Ni5Pt7 [P2/m], Ni_Pt^{×} (next to 7 Ni and 5 Pt), Pt-rich case, periodic cell with 24 atoms by DFT (PBEsol) (remark: doubtful: it relaxed to a cell whose proportions differ from the given one's by over 8%) => defect formation enthalpy ΔHf 0.29 eV
NiCo2W3Ti6 [Cmmm] by PET-OMat-S (machine-learned potential) => E_form -0.20 eV atom⁻¹
Hf4Cu4Ge2Si2Bi3Sb [Fmm2] by DFT (r2SCAN) => E_form -0.16 eV atom⁻¹
ZnBeTe2 [Pmc2_1], Va_Te^{×} (site 1 of 2), 32-atom host supercell by r²SCAN+rVV10 => calculated largest eigenvalue gap in the neighborhood of the Fermi level 1.976 eV, calculated energy gap between occupied and unoccupied states 1.976 eV
Rh2B [Pnnm] by HISS+SOC => DOS near EF (about ±0.2 eV) 0.477 states/eV per atom
PdRuZr4 [P4/mmm], Va_Ru^{×}, 24-atom host supercell by DFT (r2SCAN) => average outward breathing displacement of the defect's nearest neighbours -0.017 Å, max. displacement of host atoms 0.072 Å
Ti2AlC MAX phase [P63/mmc], O substituting for C, 1 in 8 by MACE-MPA-0 (machine-learned potential) => substitution energy -3.26 eV
In6ReSe7 [P1], far pair by r²SCAN-L => calculated largest eigenvalue gap in the neighborhood of the Fermi level 0.278 eV, calculated energy gap between occupied and unoccupied states 0.278 eV